Simulation summary

When intermetallic YLu₅Ru₄Ni₂ (space group I4/mmm) is calculated with r2SCAN, the volume is 18.2 Å³ per atom. When Pd substituting for Li in ferroelectric LiNbO3 (space group R3c) (1 in 14) is calculated with r2SCAN, the substitution energy is 5.41 eV. When a (100) film of YCu2Si2 (about 8 Å thick) is calculated with r2SCAN, the calculated band gap is 0.00 eV. We ran PBEsol on a Re atom occupying a Mn lattice site (next to 4 Co and 4 Mn) in inverse Heusler Mn₂CoGa (1 out of 16) (remark: doubtful) and found that its density of states within about 0.4 eV of the Fermi level is 0.555 states/eV per atom, its spin polarisation near the Fermi level is 52.94 %, its net spin moment of the cell is 16.13 μB and its largest spin moment on one atom is 2.664 μB. We ran PET-OMat-S (machine-learned potential) on BaFe2Si2 (space group I4/mmm) and found that its bulk modulus is 67 GPa. When ordered PtGe₀.₅Si₀.₅ (space group Pmma) is calculated with LDA, the density of states within about 0.4 eV of the Fermi level is 0.188 states/eV per atom. We ran HSE06 on an As atom occupying a Te lattice site (site 4 of 4) in ordered CdS₀.₂Te₀.₈ (space group Cm) (1 out of 12) (remark: doubtful: it includes the strain energy of another functional's geometry) and found that its substitution energy is 1.99 eV. We ran HSE12s on intermetallic NbIr₂Rh (space group P4/mmm) and found that its density of states within about 0.4 eV of the Fermi level is 0.292 states/eV per atom. We ran r²SCAN+D3(BJ) on the niobium sulfide NbS₂ (space group R3̄m) and found that its volume is 19.8 Å³ per atom. We ran PBEsol+DMFT on the lanthanum titanium manganese boride LaTiMnB₂ (space group F222) and found that its largest lasting moment of a d shell in the paramagnet is 1.134 μB, its largest instantaneous moment of a d shell is 2.244 μB and its mass enhancement of the quasiparticles is 1.810. We ran rev-vdW-DF2 on the vanadium tungsten boride VWB₄ (space group Pmmm) (remark: doubtful: it includes the strain energy of another functional's geometry) and found that its energy of mixing from VB2 and WB2 in the P6/mmm structure is -6.664 meV/atom. When an intermetallic RuIr₂NiAl₄(1 1 0) slab (space group P4mm) (10.5 Å thin film) is calculated with SOGGA, the density of states within about 0.2 eV of the Fermi level is 0.425 states/eV per atom.